Relaxed structures from a DFT study of Si on C's site near the interface of nitrided SiO2 on 4H-SiC(11-20)

They can include metastable forms and reference structures, such as a clean host or a free molecule. Learned potentials proposed many of the starting structures, and made any amorphous part.

A periodic cell (C67H4N12O60Si108, charge +3, net moment 1 μB), relaxed in HSE06:
251
Lattice="10.6618 0 0 0 10.0772 0 0.2082 1.0451 27.3764" pbc="T T T"
C 2.719 2.132 0.542
Si 2.624 0.173 0.554
Si 0.946 2.882 0.61
Si 9.956 5.395 0.638
Si 8.017 0.402 0.696
Si 4.599 5.29 0.69
Si 6.204 7.824 0.68
Si 0.935 7.852 0.743
C 6.301 9.693 0.687
Si 6.261 2.842 0.759
N 0.872 4.645 0.844
N 1.004 9.608 0.848
N 7.84 2.147 0.911
N 6.203 4.6 0.882
N 4.634 7.022 0.905
N 10.019 7.137 0.901
Si 0.066 0.243 2.143
C 0.034 2.131 2.118
C 8.938 4.662 2.093
Si 7.192 5.294 2.131
C 7.209 7.173 2.135
C 3.618 9.656 2.094
C 8.959 9.704 2.144
Si 5.377 0.26 2.176
C 5.341 2.144 2.236
Si 3.576 2.715 2.166
Si 8.906 2.771 2.153
C 3.568 4.631 2.173
Si 1.803 5.293 2.169
C 1.872 7.163 2.215
Si 3.636 7.777 2.156
Si 8.983 7.807 2.156
Si 4.647 5.409 3.475
Si 2.698 0.161 3.656
Si 8.08 0.256 3.715
C 2.66 2.037 3.665
C 8.066 2.158 3.742
Si 0.9 2.725 3.702
Si 6.271 2.746 3.739
C 0.898 4.638 3.714
C 6.321 4.657 3.735
Si 9.769 5.289 3.689
C 4.534 7.234 3.728
C 9.816 7.181 3.742
Si 0.929 7.815 3.718
Si 6.33 7.825 3.706
C 0.915 9.683 3.727
C 6.3 9.694 3.709
Si 3.581 2.409 5.24
Si 0.055 0.239 5.275
C 0.045 2.136 5.271
C 5.419 2.076 5.28
Si 8.931 2.763 5.282
Si 3.606 4.578 5.279
C 8.933 4.658 5.269
Si 7.168 5.307 5.283
Si 1.511 5.4 5.278
C 1.798 7.222 5.287
C 7.168 7.192 5.272
Si 3.621 7.794 5.287
Si 8.947 7.812 5.279
C 3.61 9.681 5.258
C 8.942 9.697 5.272
Si 5.427 10.271 5.262
C 8.049 2.149 6.829
Si 0.926 2.738 6.814
Si 6.267 2.748 6.826
C 6.312 4.654 6.84
Si 9.779 5.29 6.836
C 9.822 7.177 6.825
Si 0.924 7.825 6.847
Si 6.31 7.834 6.823
C 0.927 9.691 6.833
C 6.291 9.698 6.821
Si 2.705 10.274 6.841
Si 8.064 10.333 6.816
C 2.692 2.076 6.852
C 0.908 4.644 6.854
C 4.523 7.247 6.87
Si 4.631 5.42 7.066
C 5.38 2.144 8.355
C 10.71 2.142 8.363
Si 3.606 2.747 8.372
Si 8.932 2.757 8.376
C 8.942 4.646 8.379
C 3.597 4.652 8.406
Si 1.819 5.302 8.382
Si 7.188 5.293 8.398
C 1.839 7.189 8.357
C 7.173 7.18 8.355
Si 3.609 7.835 8.406
Si 8.946 7.813 8.368
C 3.609 9.7 8.381
C 8.943 9.698 8.36
Si 5.391 10.328 8.355
Si 10.716 10.329 8.385
C 2.712 2.149 9.919
C 8.041 2.144 9.913
Si 0.93 2.762 9.911
Si 6.263 2.767 9.899
C 0.941 4.653 9.905
C 6.272 4.659 9.907
Si 9.827 5.283 9.92
C 4.509 7.183 9.92
C 9.842 7.178 9.888
Si 0.954 7.812 9.909
Si 6.29 7.815 9.897
C 0.946 9.697 9.928
C 6.277 9.697 9.881
Si 2.722 10.333 9.927
Si 8.055 10.329 9.904
Si 4.5 5.292 9.955
C 10.706 2.14 11.443
C 5.381 2.156 11.421
Si 1.829 5.275 11.447
C 1.854 7.179 11.415
C 7.184 7.185 11.413
Si 8.969 7.812 11.436
C 8.947 9.698 11.435
Si 5.402 10.335 11.423
Si 3.589 2.769 11.475
Si 8.918 2.75 11.472
C 8.928 4.647 11.452
C 3.617 4.661 11.458
Si 7.151 5.29 11.456
Si 3.638 7.814 11.477
C 3.611 9.706 11.464
Si 10.724 10.323 11.49
C 9.902 7.175 12.943
C 6.3 9.697 12.947
C 8.023 2.134 13.04
C 2.669 2.155 13.044
Si 0.89 2.726 13.021
Si 6.248 2.776 12.986
C 0.936 4.633 12.981
C 6.271 4.666 13.018
Si 4.484 5.297 13.023
Si 9.84 5.281 12.974
C 4.561 7.178 13.02
Si 1.008 7.807 12.994
Si 6.329 7.808 12.984
Si 8.071 10.312 13.015
Si 2.716 10.353 13.023
C 0.954 9.687 13.078
N 5.224 2.145 14.244
N 2.035 7.112 14.222
N 10.574 2.008 14.316
N 3.491 4.631 14.309
N 7.345 7.138 14.255
N 9.033 9.573 14.319
Si 1.889 5.378 14.423
Si 5.361 10.466 14.388
Si 8.995 2.772 14.549
Si 3.648 2.88 14.493
C 9.006 4.673 14.55
Si 7.246 5.377 14.481
Si 3.604 7.835 14.503
Si 8.941 7.816 14.46
C 3.659 9.699 14.486
Si 10.62 10.345 14.592
H 3.168 10.051 15.404
O 6.379 10.112 15.57
O 0.922 5.171 15.721
O 9.663 7.114 15.737
H 8.412 2.261 15.804
O 6.457 4.948 15.805
Si 9.988 5.503 15.939
O 4.195 7.319 15.903
O 3.153 2.525 16
O 0.447 9.891 16.079
O 4.16 4.677 17.107
Si 5.735 5.051 17.242
Si 6.4 10.021 17.169
Si 3.34 3.325 17.433
O 9.534 5.061 17.408
Si 4.638 7.598 17.442
O 5.131 9.126 17.589
O 7.773 9.339 17.591
O 6.4 1.427 17.738
Si 0.537 9.973 17.733
O 5.839 6.568 17.762
O 0.396 1.451 18.088
O 1.898 3.576 18.071
O 6.415 3.997 18.238
O 1.956 9.43 18.266
O 3.412 7.333 18.444
O 4.229 2.511 18.512
O 10.074 9.149 18.556
Si 5.837 2.566 18.714
Si 0.936 2.659 19.001
Si 9.864 5.016 19
Si 8.526 9.279 19.018
O 0.425 6.031 19.317
Si 2.74 8.496 19.344
O 10.307 3.525 19.42
O 7.894 8.013 19.785
O 8.605 5.484 19.902
O 8.264 10.582 19.944
O 3.955 9.282 20.051
O 6.318 2.32 20.211
O 1.796 2.139 20.254
O 1.777 7.897 20.493
Si 0.655 6.775 20.742
Si 8.427 6.857 20.765
Si 7.207 1.198 20.965
O 9.894 7.383 21.232
Si 4.561 9.772 21.46
O 6.141 10.146 21.45
Si 2.343 1.815 21.721
O 3.734 1.027 21.808
O 1.036 5.698 21.894
O 7.454 6.623 22.023
O 8.05 1.956 22.122
O 1.172 0.954 22.452
O 4.296 8.591 22.533
O 2.639 3.149 22.595
O 9.678 4.11 22.653
O 6.998 4.215 22.938
Si 8.319 3.274 23.028
Si 0.185 5.142 23.153
Si 6.832 5.791 23.273
O 5.301 6.306 23.554
Si 4.937 7.88 23.819
O 10.199 6.354 23.98
Si 1.011 10.833 24.04
O 6.385 8.534 24.055
Si 2.309 3.369 24.154
O 1.208 4.525 24.237
O 10.128 10.715 24.429
O 1.878 9.57 24.521
O 8.568 2.782 24.564
O 7.686 5.987 24.653
O 1.652 2.039 24.797
O 3.599 3.714 25.062
Si 9.094 6.655 25.082
O 4.009 8.22 25.127
O 8.889 8.254 25.051
O 7.557 10.516 25.052
Si 8.891 1.333 25.172
Si 7.434 8.925 25.177
Si 2.844 9.165 25.731
Si 4.039 3.975 26.571
O 9.523 6.127 26.569
O 6.911 8.383 26.617
O 3.384 10.483 26.6
O 9.178 1.335 26.771
O 5.586 3.466 26.826
H 0.401 3.62 26.762
O 4.103 5.608 26.805
O 1.909 8.366 26.8
H 5.974 11.079 27.168

A periodic cell (C135H8N24O120Si215, charge +2, net moment 2 μB), relaxed in HSE06:
502
Lattice="10.6618 10.0772 0 -10.6618 10.0772 0 0.2082 1.0451 27.3764" pbc="T T T"
Si 0.948 2.88 0.641
Si -8.028 10.236 0.594
Si 2.626 10.262 0.591
C -7.938 12.206 0.566
C 2.719 12.213 0.569
Si 0.949 12.963 0.638
Si 4.601 5.294 0.725
Si -0.717 5.391 0.671
Si -4.465 7.81 0.71
Si 6.206 7.828 0.709
C -4.36 9.686 0.706
C 6.301 9.696 0.708
Si -2.649 10.478 0.724
Si 8.016 10.483 0.726
Si -0.698 15.469 0.671
Si 0.931 7.855 0.764
Si -4.398 12.922 0.786
Si 6.258 12.929 0.787
Si 4.586 15.355 0.781
Si 0.945 17.917 0.776
N -4.457 4.599 0.904
N 0.87 4.644 0.86
N -6.031 7.025 0.916
N 4.633 7.035 0.918
N -0.646 7.136 0.91
N -9.653 9.602 0.864
N 1.003 9.611 0.86
N -2.818 12.227 0.924
N 7.843 12.227 0.924
N -4.452 14.682 0.902
N 0.879 14.722 0.859
N -0.642 17.214 0.91
C 0.035 2.125 2.136
C -1.74 4.666 2.112
C -7.038 9.633 2.119
C 3.614 9.681 2.123
C 0.039 12.211 2.135
C -1.712 14.742 2.119
Si 0.074 0.231 2.172
Si -1.758 2.775 2.176
C 3.573 4.637 2.19
Si -3.511 5.282 2.194
Si 1.805 5.295 2.188
C -3.455 7.164 2.152
C 1.876 7.169 2.225
C 7.213 7.177 2.153
Si -7.01 7.733 2.206
Si -1.687 7.802 2.174
Si 3.637 7.795 2.181
C -1.7 9.702 2.157
C 8.962 9.702 2.16
Si -5.285 10.323 2.201
Si 0.07 10.328 2.166
Si 5.377 10.353 2.2
Si -7.08 12.795 2.194
Si 3.577 12.822 2.203
Si -1.749 12.851 2.176
C 3.58 14.716 2.226
Si 1.819 15.347 2.207
Si -3.459 15.371 2.162
C 1.877 17.224 2.226
Si -1.668 17.879 2.182
C -5.319 12.216 2.252
C 5.342 12.227 2.253
Si 4.642 5.415 3.517
Si 0.904 2.725 3.721
C 0.899 4.639 3.723
Si -0.895 5.291 3.702
C -0.837 7.187 3.749
C 4.538 7.245 3.736
Si -4.36 7.78 3.727
Si 0.937 7.835 3.731
Si 6.33 7.841 3.727
C -9.738 9.661 3.742
C -4.367 9.668 3.721
C 0.932 9.709 3.738
C 6.295 9.714 3.73
Si -7.959 10.226 3.679
Si -2.59 10.32 3.731
Si 2.717 10.307 3.709
Si 8.078 10.337 3.734
C -7.998 12.112 3.682
C 2.691 12.198 3.732
Si 0.915 12.83 3.724
C -4.338 14.734 3.749
Si -0.837 15.357 3.725
C -4.379 4.66 3.761
C -6.142 7.167 3.77
C -2.598 12.226 3.752
C 8.065 12.235 3.755
Si -4.389 12.82 3.758
Si 6.268 12.846 3.765
C 0.934 14.72 3.752
Si 4.49 15.346 3.763
C -0.835 17.254 3.753
Si 0.954 17.851 3.756
Si 0.061 0.224 5.286
C 0.049 2.126 5.277
Si -1.727 2.76 5.292
Si 3.597 4.567 5.3
C -1.726 4.654 5.274
Si -3.51 5.282 5.293
Si 1.518 5.409 5.284
C -3.485 7.172 5.277
C 1.801 7.232 5.289
C 7.174 7.193 5.277
Si -7.041 7.778 5.293
Si -1.719 7.804 5.287
Si 3.623 7.809 5.294
C -7.048 9.678 5.264
C -1.717 9.69 5.279
C 3.613 9.687 5.267
C 8.945 9.692 5.278
Si -5.236 10.253 5.274
Si 0.055 10.328 5.286
Si 5.397 10.329 5.274
C -5.238 12.139 5.289
C 0.046 12.216 5.278
C 5.379 12.217 5.291
Si -7.074 12.476 5.266
Si -1.726 12.837 5.292
Si 3.597 12.831 5.277
C -1.722 14.728 5.274
C 3.603 14.716 5.292
Si 1.827 15.344 5.287
Si -3.477 15.383 5.291
C 1.841 17.24 5.29
Si -1.703 17.881 5.288
Si 0.93 2.73 6.819
C -4.389 4.65 6.829
Si -0.885 5.289 6.838
C -6.156 7.166 6.831
C -0.83 7.178 6.825
Si -4.379 7.782 6.822
Si 0.931 7.839 6.848
Si 6.314 7.844 6.821
C -9.728 9.662 6.83
C -4.376 9.665 6.823
C 0.942 9.708 6.833
C 6.285 9.712 6.814
Si -7.956 10.25 6.846
Si -2.604 10.314 6.824
Si 2.72 10.331 6.82
Si 8.064 10.332 6.821
C -2.613 12.212 6.831
C 2.715 12.216 6.821
C 8.05 12.222 6.829
Si -4.389 12.814 6.832
Si 0.938 12.836 6.821
Si 6.268 12.84 6.827
C -4.346 14.723 6.839
C 0.943 14.722 6.824
Si 4.493 15.349 6.829
Si -0.826 15.355 6.819
C -0.829 17.246 6.821
Si 0.948 17.855 6.824
C 0.912 4.639 6.852
C 4.527 7.243 6.866
C -7.971 12.132 6.861
Si 4.65 5.42 7.081
C 7.179 7.179 8.348
C 0.048 2.13 8.358
Si -1.73 2.754 8.373
C -1.734 4.643 8.37
C 3.597 4.642 8.395
Si -3.51 5.28 8.369
Si 1.819 5.301 8.379
C -3.489 7.169 8.35
C 1.842 7.189 8.351
Si -7.042 7.779 8.374
Si -1.72 7.801 8.367
Si 3.606 7.844 8.397
C -7.046 9.665 8.37
C -1.716 9.689 8.36
C 3.607 9.713 8.365
C 8.944 9.689 8.357
Si -5.273 10.304 8.354
Si 0.055 10.329 8.383
Si 5.39 10.335 8.356
C -5.282 12.207 8.354
C 0.052 12.215 8.36
C 5.38 12.221 8.354
Si -7.054 12.809 8.373
Si -1.722 12.831 8.374
Si 3.603 12.839 8.369
C -1.705 14.72 8.361
C 3.606 14.724 8.362
Si -3.454 15.368 8.394
Si 1.831 15.352 8.363
C 1.841 17.244 8.352
Si -1.703 17.879 8.359
Si 0.057 20.387 8.377
Si 0.932 2.751 9.903
C -4.39 4.65 9.899
C 0.938 4.645 9.894
Si -0.842 5.278 9.908
Si 4.51 5.292 9.948
C -6.147 7.171 9.905
C -0.819 7.172 9.885
C 4.513 7.183 9.906
Si -4.374 7.797 9.888
Si 0.953 7.804 9.9
Si 6.292 7.81 9.889
C -9.713 9.683 9.919
C -4.381 9.687 9.879
C 0.947 9.69 9.922
C 6.279 9.693 9.876
Si -7.937 10.307 9.914
Si -2.606 10.319 9.903
Si 2.72 10.331 9.918
Si 8.057 10.32 9.901
C -7.949 12.209 9.911
C -2.62 12.213 9.906
C 2.71 12.219 9.912
C 8.041 12.212 9.907
Si -4.393 12.835 9.894
Si 0.932 12.834 9.907
Si 6.265 12.841 9.893
C -4.385 14.731 9.896
C 0.943 14.721 9.895
Si -0.826 15.354 9.909
Si 4.498 15.354 9.9
C -0.817 17.248 9.884
Si 0.962 17.869 9.89
C 0.042 2.129 11.43
C -1.738 4.64 11.441
C 3.614 4.653 11.443
Si -3.511 5.287 11.438
Si 1.829 5.271 11.433
C -3.479 7.182 11.408
C 1.854 7.176 11.406
C 7.182 7.184 11.406
Si -7.027 7.796 11.449
Si -1.696 7.801 11.425
C -1.72 9.693 11.435
C 8.943 9.693 11.433
Si -5.261 10.322 11.413
Si 5.4 10.328 11.414
C -5.281 12.225 11.415
C 0.041 12.207 11.434
C 5.38 12.226 11.415
C -1.736 14.719 11.44
C 3.62 14.734 11.43
Si 1.837 15.346 11.429
Si -3.503 15.367 11.446
C 1.855 17.251 11.405
Si -1.691 17.879 11.422
Si -1.742 2.746 11.461
Si 3.63 7.806 11.458
C -7.047 9.695 11.451
C 3.613 9.7 11.451
Si 0.055 10.312 11.48
Si -7.069 12.835 11.461
Si -1.741 12.823 11.463
Si 3.592 12.844 11.459
Si 0.058 20.385 11.476
C -0.768 7.171 12.943
C -4.365 9.693 12.944
C 6.297 9.694 12.943
C -0.767 17.249 12.942
Si 0.889 2.719 13.002
C 0.929 4.624 12.965
Si -0.818 5.285 12.954
Si 4.485 5.294 13.005
C -6.103 7.173 13.006
C 4.558 7.175 13.008
Si -4.338 7.798 12.967
Si 0.997 7.792 12.966
Si 6.324 7.801 12.968
Si -7.954 10.336 13
Si -2.589 10.3 13.007
Si 2.706 10.342 13.002
Si 8.074 10.301 13.005
C -7.997 12.222 13.03
C -2.643 12.205 13.03
C 2.665 12.224 13.03
C 8.02 12.205 13.029
Si -4.41 12.848 12.974
Si 0.89 12.799 13.005
Si 6.251 12.849 12.972
C -4.395 14.739 13.008
C 0.931 14.702 12.965
C 6.267 14.739 13.007
Si -0.814 15.363 12.954
Si 4.482 15.368 12.992
Si 1.001 17.867 12.962
C 0.952 9.68 13.07
C 0.953 19.756 13.068
N 2.02 7.105 14.216
N -5.442 12.219 14.236
N 5.221 12.219 14.237
N 2.021 17.183 14.216
N -0.09 2.003 14.304
N 3.488 4.625 14.297
N -3.33 7.138 14.254
N -1.647 9.578 14.332
N 9.015 9.579 14.33
N -0.091 12.081 14.306
N 3.49 14.704 14.294
N -3.329 17.216 14.252
Si 1.881 5.375 14.399
Si -1.722 7.818 14.422
Si -5.313 10.457 14.365
Si 5.349 10.46 14.365
Si 1.884 15.452 14.397
Si -1.72 17.896 14.42
Si -1.668 2.769 14.525
C -1.662 4.671 14.534
Si -3.418 5.383 14.457
Si -7.071 7.823 14.47
Si 3.589 7.827 14.474
C -7.01 9.689 14.47
C 3.651 9.69 14.47
Si -1.668 12.846 14.527
Si -7.019 12.95 14.464
Si 3.644 12.954 14.463
C -1.661 14.749 14.534
Si -3.414 15.461 14.459
Si -0.063 10.332 14.562
Si -0.062 20.408 14.559
H -7.518 10.042 15.376
H 3.144 10.046 15.376
O -4.316 10.122 15.575
O 6.345 10.119 15.575
O 0.917 5.163 15.708
O -1.014 7.114 15.725
O 0.918 15.24 15.708
O -1.014 17.192 15.724
O -4.201 4.942 15.794
H 8.417 12.348 15.79
H -2.249 12.35 15.791
O -4.204 15.021 15.792
Si -0.681 5.507 15.906
O -6.489 7.323 15.895
O 4.171 7.322 15.896
Si -0.678 15.586 15.906
O -7.512 12.603 15.986
O 3.151 12.604 15.986
O 0.441 9.906 16.074
O 0.441 19.983 16.071
O 4.155 4.68 17.104
O 4.156 14.759 17.105
Si -4.281 10.018 17.16
Si 6.38 10.017 17.159
Si -4.929 15.131 17.216
Si 5.734 15.131 17.216
O -1.117 5.071 17.396
Si -6.036 7.596 17.42
Si 4.625 7.596 17.422
Si -7.326 13.402 17.407
Si 3.337 13.402 17.406
O -1.119 15.152 17.395
O -5.544 9.122 17.602
O 5.117 9.122 17.602
O -2.911 9.334 17.597
O 7.749 9.332 17.596
Si 0.529 9.975 17.712
Si 0.527 20.051 17.71
O -4.833 6.569 17.751
O 5.829 6.568 17.75
O -4.262 11.493 17.761
O 6.4 11.492 17.76
O 0.403 1.446 18.111
O 1.902 3.575 18.071
O 0.406 11.524 18.114
O 1.903 13.654 18.071
O -4.256 14.079 18.227
O 6.407 14.079 18.229
O -8.722 9.421 18.264
O 1.941 9.42 18.266
O 3.415 17.409 18.45
O 3.415 7.331 18.451
O -6.44 12.59 18.498
O 4.222 12.59 18.497
O -0.599 9.163 18.553
O -0.6 19.238 18.551
Si -4.833 12.649 18.702
Si 5.829 12.649 18.701
Si 0.94 2.665 19.002
Si -0.792 5.025 18.978
Si -2.145 9.29 19.011
Si 8.515 9.288 19.01
Si 0.942 12.745 19.003
Si -0.794 15.104 18.977
O 0.434 6.033 19.318
Si -7.927 8.497 19.336
Si 2.736 8.496 19.338
O 0.431 16.113 19.318
O -0.351 3.536 19.415
O -0.352 13.614 19.414
O -2.766 8.028 19.8
O -2.768 18.104 19.8
O -2.048 5.496 19.891
O -2.407 10.594 19.943
O 8.256 10.592 19.943
O -2.05 15.573 19.892
O -6.726 9.297 20.057
O 3.939 9.294 20.059
O -4.355 12.418 20.208
O 6.308 12.416 20.208
O -8.87 12.245 20.276
O 1.793 12.253 20.279
O 1.784 7.894 20.499
O 1.782 17.972 20.498
Si 0.659 6.774 20.742
Si 0.657 16.853 20.742
Si -2.229 6.862 20.762
Si -2.23 16.939 20.763
Si -3.466 11.293 20.955
Si 7.198 11.292 20.955
O -0.761 7.385 21.234
O -0.764 17.464 21.235
O -4.532 10.164 21.444
O 6.132 10.163 21.446
Si -6.11 9.78 21.462
Si 4.553 9.783 21.463
Si -8.324 11.909 21.74
Si 2.341 11.916 21.742
O -6.937 11.109 21.822
O 3.727 11.113 21.819
O 1.036 5.702 21.902
O 1.031 15.78 21.902
O -3.198 6.621 22.023
O -3.2 16.699 22.025
O -2.623 12.05 22.117
O 8.044 12.048 22.116
O -6.354 8.595 22.534
O 4.304 8.601 22.539
O -9.495 11.052 22.472
O 1.171 11.056 22.474
O -8.012 13.235 22.622
O 2.656 13.238 22.627
O -0.983 4.116 22.662
O -0.99 14.196 22.66
O 7 14.301 22.947
Si -2.343 3.279 23.036
Si -2.348 13.358 23.036
O -3.668 14.303 22.951
Si 0.184 5.152 23.165
Si 0.179 15.228 23.165
Si -3.822 5.802 23.283
Si -3.824 15.881 23.286
O -5.354 6.317 23.553
O 5.305 6.321 23.558
Si -5.721 7.891 23.832
Si 4.938 7.895 23.834
O -0.466 6.363 23.987
O -0.472 16.439 23.988
O -4.271 8.538 24.066
O 6.389 8.541 24.068
Si -9.647 10.845 24.064
Si 1.017 10.851 24.065
Si 2.315 3.383 24.182
O 1.211 4.539 24.244
Si 2.317 13.466 24.188
O 1.203 14.612 24.243
O -0.529 10.729 24.446
O 10.131 10.723 24.446
O -8.769 9.588 24.531
O 1.891 9.59 24.533
O -2.096 12.861 24.566
O 8.57 12.859 24.565
O -2.967 5.993 24.659
O -2.972 16.073 24.664
O -9.016 12.134 24.816
O 1.653 12.134 24.819
O -3.103 10.52 25.04
O 7.559 10.521 25.046
Si -1.563 6.662 25.106
O -6.657 8.231 25.127
O 4.005 8.235 25.133
O -1.773 8.26 25.058
O -7.062 13.805 25.089
O 3.596 13.82 25.096
Si -1.564 16.738 25.111
O -1.775 18.337 25.063
Si -3.229 8.931 25.2
Si 7.433 8.932 25.2
Si -1.774 11.415 25.191
Si 8.89 11.414 25.194
Si -7.816 9.173 25.759
Si 2.845 9.181 25.76
O -1.127 6.13 26.579
O -3.749 8.397 26.63
O 6.906 8.397 26.631
O -7.275 10.491 26.613
O 3.386 10.492 26.623
Si -6.62 14.058 26.608
Si 4.041 14.071 26.618
O -1.13 16.209 26.585
H 0.414 3.62 26.784
O 4.113 5.614 26.826
O 1.898 8.375 26.805
O -1.496 11.414 26.782
O 9.169 11.413 26.784
O 5.588 13.546 26.843
O -5.07 13.551 26.842
H 0.412 13.698 26.784
O 1.898 18.45 26.803
O 4.11 15.693 26.855
H -4.689 11.073 27.19
H 5.974 11.087 27.192
